Formula, Symmetry, System, Theory, Remark, Result
Sr6FeCoC8, P-1, -, r²SCAN, -, magnetic moment 0.1 μB/atom
WTi2O6, C2, -, PBEsol, -, formation energy -2.5 eV/atom
ZrTiNbSb, I4/mmm, -, SOGGA, -, calculated band gap 0.0 eV
Cu₃NO₃Se, "R3c, no. 161", -, PBEsol, doubtful, mean electronic relative permittivity 8.230; long-wavelength refractive index (mean over directions) 2.869
Y2Se3, P-3m1, +1.5% shear strain between [1-100] and [0001], QSGW, -, onset of strong absorption (10 per μm) 3.012 eV; reflectance at 589 nm 25.82 %; refractive index at 589 nm 3.066; extinction coefficient at 589 nm 0.000; refractive index at 193 nm 2.227; extinction coefficient at 193 nm 2.131
CaMg₂As₂O₈, "R3̄, no. 148", -, HSE06, -, density 3.982 g/cm³; mean distance to the nearest neighbour 1.833 Å; lattice constant a 4.975 Å; lattice constant c 21.39 Å; mean distance from the Ca site to its 12 nearest neighbours 2.874 Å
C7H6N4Te, P-1, -, r2SCAN+D4, -, calculated smallest direct gap 1.767 eV
Hf₂V₃N₅, "P6̄m2, no. 187", -, r²SCAN, -, density of states within about 0.2 eV of the Fermi level 0.384 states/eV per atom
Fe₂NiAlC, "P4/mmm, no. 123", -, r²SCAN, doubtful, shear modulus (Hill average) 81.01 GPa; Young's modulus (Hill average) 211.6 GPa; elastic constant C11 357.6 GPa; elastic constant C12 102.7 GPa; elastic constant C13 91.17 GPa; elastic constant C33 353.2 GPa
CsEuTe2, P63/mmc, -, v2-sregTM, -, magnetic moment 1.5 μB/atom
pyrite-type PtN₂, -, -1.5% biaxial strain in the (111) plane, HSE06, -, volume 9 Å³/atom
ZnBi₂S₄, "P3̄m1, no. 164", -, B1WC, -, calculated smallest direct gap 1.456 eV